amorphous phase of In-Ga-Zn-O with 1:3:2 cation stoichiometry, Ga atom (bonded to 5 O; 2.60 Å from the defect) at an O vacancy (charge +2; the missing O was bonded to 1 In, 1 Ga and 1 Zn; nearest metals Zn at 1.7 Å, Ga at 2.0 Å, In at 2.3 Å, Ga at 2.6 Å and Ga at 2.8 Å)
functional: LAK on r2SCAN geometries
remark: such values missed their lab check; a learned potential made the glass
gallium-71 quadrupolar coupling C_Q: 17.9 MHz

amorphous InGaZnO4, Ga atom (bonded to 4 O; 2.64 Å from the defect) at interstitial H (charge -1; as H on metal; nearest metals Ga at 1.6 Å, Ga at 2.6 Å, In at 2.7 Å, Zn at 2.9 Å and Ga at 3.0 Å)
functional: LAK on r2SCAN geometries
remark: such values missed their lab check; a learned potential made the glass; usually not the lowest form at this charge; the sign means little, as η is near 1
gallium-71 quadrupolar coupling C_Q: -18.7 MHz

a-InGaO (In:Ga = 1:1), Ga atom (bonded to 4 O; to 5 O without the defect; 2.34 Å from the defect) at an O vacancy holding two H (charge +2; as one H on metal and a hydroxyl; the missing O was bonded to 1 In and 2 Ga; nearest metals Ga at 1.6 Å, In at 2.1 Å, Ga at 2.7 Å, Ga at 3.0 Å and In at 3.2 Å)
functional: HSE06 on r2SCAN geometries
remark: such values missed their lab check; a learned potential made the glass
gallium-71 quadrupolar coupling C_Q: 21.6 MHz

amorphous phase of In-Ga-Zn-O with 1:2:1 cation stoichiometry, Ga atom (bonded to 4 O; 3.72 Å from the defect) (the lower in coupling of 2 such) at an O vacancy (charge 0; the missing O was bonded to 3 In and 1 Ga; nearest metals In at 1.3 Å, Ga at 2.0 Å, In at 2.4 Å, In at 2.5 Å and Zn at 3.1 Å)
functional: HSE06 on r2SCAN geometries
remark: such values missed their lab check; a learned potential made the glass; the sign means little, as η is near 1
gallium-71 quadrupolar coupling C_Q: 19.0 MHz

amorphous phase of In-Ga-Zn-O with 2:1:1 cation stoichiometry, Ga atom (bonded to 4 O; 3.59 Å from the defect) at an O vacancy holding two H (charge 0; as two H on metals; the missing O was bonded to 2 Ga and 1 Zn; nearest metals Ga at 1.9 Å, Zn at 1.9 Å, Ga at 2.2 Å, Ga at 2.8 Å and In at 3.6 Å)
functional: LAK on r2SCAN geometries
remark: such values missed their lab check; a learned potential made the glass; includes a lasting rearrangement of the glass; the sign means little, as η is near 1
gallium-71 quadrupolar coupling C_Q: 22.8 MHz

amorphous In-Ga-Zn oxide (In:Ga:Zn = 5:1:3), Ga atom (with a share of the trapped electrons; neighbours O at 1.87, 1.87 and 1.98 Å; nearest metal In at 2.71 Å; 2.09 Å from the defect) at an O vacancy holding one H (charge -1; as H on metal; the missing O was bonded to 1 Ga and 2 Zn; nearest metals Zn at 2.0 Å, Zn at 2.0 Å, Ga at 2.1 Å, In at 2.6 Å and Ga at 3.3 Å)
functional: LAK on r2SCAN geometries
remark: such values missed their lab check; a learned potential made the glass; metals trap two of the electrons, and in HSE06 such forms are almost never as stable as charge +1; the sign means little, as η is near 1
gallium-71 quadrupolar coupling C_Q: 15.5 MHz
asymmetry parameter of the nuclear quadrupole interaction: 0.81

amorphous In-Ga-Zn oxide (In:Ga:Zn = 5:1:6), Ga atom (bonded to 4 O; 2.57 Å from the defect) at an O vacancy holding two H (charge +2; as one H on metal and a hydroxyl; the missing O was bonded to 3 In; nearest metals In at 2.0 Å, In at 2.3 Å, In at 2.6 Å, In at 2.9 Å and In at 3.3 Å)
functional: r2SCAN meta-GGA
remark: such values missed their lab check; a learned potential made the glass
gallium-71 quadrupolar coupling C_Q: 21.5 MHz
asymmetry parameter of the nuclear quadrupole interaction: 0.67

a-GaZnO (Ga:Zn = 5:1), Ga atom (with a share of the trapped electrons; neighbours O at 1.81, 1.84, 1.85 and 1.85 Å; nearest metal Ga at 2.80 Å; 2.34 Å from the defect) at an O vacancy (charge 0; the missing O was bonded to 2 Ga and 2 Zn; nearest metals Zn at 1.6 Å, Ga at 1.6 Å, Zn at 2.2 Å, Ga at 2.3 Å and Ga at 3.2 Å)
functional: LAK on r2SCAN geometries
remark: such values missed their lab check; a learned potential made the glass
gallium-71 quadrupolar coupling C_Q: 28.1 MHz
asymmetry parameter of the nuclear quadrupole interaction: 0.46

amorphous phase of In-Ga-Zn-O with 2:1:2 cation stoichiometry, Ga atom (bonded to 4 O; to 5 O without the defect; 3.04 Å from the defect) at interstitial H (charge -1; as a hydroxyl; nearest metals Zn at 2.5 Å, In at 2.7 Å, Ga at 2.7 Å, Ga at 2.9 Å and Ga at 3.0 Å)
functional: r2SCAN meta-GGA
remark: such values missed their lab check; a learned potential made the glass; it may ionize in a larger cell; metals trap two of the electrons, and in HSE06 such forms are almost never as stable as charge +1; includes a lasting rearrangement of the glass
gallium-71 quadrupolar coupling C_Q: 31.2 MHz
asymmetry parameter of the nuclear quadrupole interaction: 0.34

amorphous phase of In-Ga-Zn-O with 3:2:1 cation stoichiometry, Ga atom (bonded to 4 O; 2.65 Å from the defect) at interstitial H (charge +1; as a hydroxyl; nearest metals In at 2.4 Å, In at 2.6 Å, Ga at 2.6 Å, Ga at 2.6 Å and Zn at 2.7 Å)
functional: HSE06 on r2SCAN geometries
remark: such values missed their lab check; a learned potential made the glass; the sign means little, as η is near 1
gallium-71 quadrupolar coupling C_Q: -13.5 MHz

Ga$_{2}$O$_{3}$ in the amorphous state, Ga atom (bonded to 4 O; 3.24 Å from the defect) at interstitial H (charge -1; as H on metal; nearest metals Ga at 1.5 Å, Ga at 2.9 Å, Ga at 2.9 Å, Ga at 3.0 Å and Ga at 3.0 Å)
functional: r2SCAN meta-GGA
remark: such values missed their lab check; a learned potential made the glass; usually not the lowest form at this charge; includes a lasting rearrangement of the glass
gallium-71 quadrupolar coupling C_Q: 25.7 MHz
asymmetry parameter of the nuclear quadrupole interaction: 0.35

a-InGaO (In:Ga = 2:1), Ga atom (bonded to 4 O; 3.28 Å from the defect) at an O vacancy holding two H (charge +2; as one H on metal and a hydroxyl; the missing O was bonded to 3 In and 1 Ga; nearest metals In at 2.1 Å, Ga at 2.1 Å, In at 2.4 Å, In at 2.6 Å and In at 3.3 Å)
functional: r2SCAN meta-GGA
remark: such values missed their lab check; a learned potential made the glass
gallium-71 quadrupolar coupling C_Q: 16.8 MHz
asymmetry parameter of the nuclear quadrupole interaction: 0.43

amorphous phase of In-Ga-Zn-O with 3:1:2 cation stoichiometry, Ga atom (bonded to 5 O at 1.87 to 2.00 Å), undefected host, quenched structure no. 6
functional: LAK on r2SCAN geometries
remark: such values missed their lab check; a learned potential made the glass
gallium-71 quadrupolar coupling C_Q: 10.4 MHz

amorphous phase of In-Ga-Zn-O with 1:4:1 cation stoichiometry, Ga atom (bonded to 4 O; 2.42 Å from the defect) at an O vacancy holding two H (charge +2; as one H on metal and a hydroxyl; the missing O was bonded to 1 In and 2 Ga; nearest metals Ga at 1.6 Å, Ga at 2.0 Å, In at 2.6 Å, Ga at 3.2 Å and Ga at 3.3 Å)
functional: HSE06 on r2SCAN geometries
remark: such values missed their lab check; a learned potential made the glass
gallium-71 quadrupolar coupling C_Q: 12.0 MHz

amorphous phase of In-Ga-Zn-O with 2:2:1 cation stoichiometry, Ga atom (bonded to 4 O; 3.93 Å from the defect) at interstitial H (charge +1; as a hydroxyl; nearest metals Ga at 2.5 Å, Zn at 2.6 Å, In at 2.8 Å, In at 2.8 Å and In at 3.0 Å)
functional: r2SCAN meta-GGA
remark: such values missed their lab check; a learned potential made the glass
gallium-71 quadrupolar coupling C_Q: -14.5 MHz
asymmetry parameter of the nuclear quadrupole interaction: 0.71

a-GaZnO (Ga:Zn = 1:1), Ga atom (bonded to 4 O; 3.26 Å from the defect) at interstitial H (charge -1; as a hydroxyl; nearest metals Ga at 2.4 Å, Zn at 2.4 Å, Ga at 2.7 Å, Ga at 2.8 Å and Ga at 2.8 Å)
functional: LAK on r2SCAN geometries
remark: such values missed their lab check; a learned potential made the glass; metals trap two of the electrons, and in HSE06 such forms are almost never as stable as charge +1; includes a lasting rearrangement of the glass
gallium-71 quadrupolar coupling C_Q: 12.2 MHz

a-InGaO (In:Ga = 1:5), Ga atom (bonded to 5 O; to 4 O without the defect; 3.09 Å from the defect) at an O vacancy holding one H (charge -1; as H on metal; the missing O was bonded to 3 Ga; nearest metals Ga at 2.1 Å, Ga at 2.2 Å, Ga at 2.3 Å, Ga at 3.1 Å and Ga at 3.7 Å)
functional: HSE06 on r2SCAN geometries
remark: such values missed their lab check; a learned potential made the glass; metals trap two of the electrons, and in HSE06 such forms are almost never as stable as charge +1; includes a lasting rearrangement of the glass
gallium-71 quadrupolar coupling C_Q: 9.8 MHz

amorphous phase of In-Ga-Zn-O with 4:2:3 cation stoichiometry, Ga atom (bonded to 4 O at 1.82 to 1.92 Å), undefected host, quenched structure no. 4
functional: LAK on r2SCAN geometries
remark: such values missed their lab check; a learned potential made the glass
gallium-71 quadrupolar coupling C_Q: -20.5 MHz

a-GaZnO (Ga:Zn = 1:2), Ga atom (bonded to 4 O at 1.82 to 1.92 Å), undefected host, quenched structure no. 1
functional: r2SCAN meta-GGA
remark: such values missed their lab check; a learned potential made the glass
gallium-71 quadrupolar coupling C_Q: 15.9 MHz
asymmetry parameter of the nuclear quadrupole interaction: 0.68

amorphous phase of In-Ga-Zn-O with 1:1:2 cation stoichiometry, Ga atom (bonded to 4 O; 2.65 Å from the defect) at an O vacancy (charge 0; the missing O was bonded to 1 In, 1 Ga and 2 Zn; nearest metals In at 1.5 Å, Zn at 2.2 Å, Zn at 2.3 Å, Ga at 2.7 Å and Zn at 3.5 Å)
functional: HSE06 on r2SCAN geometries
remark: such values missed their lab check; a learned potential made the glass
gallium-71 quadrupolar coupling C_Q: 26.5 MHz